Cr [Im-3m, No. 229], (1 1 0) slab, 10.0 Å film
functional: GGA-PBEsol
remark: doubtful
γ<sub>surf</sub>: 3.6 J m-2
experiment: Cr (Im-3m): mean surface energy 2.3 J/m² (at the melting point)

CoP [Pnma, No. 62], (1 0 0) slab, 12.5 Å film
functional: vdW-DF2
γ<sub>surf</sub>: 1.5 J m-2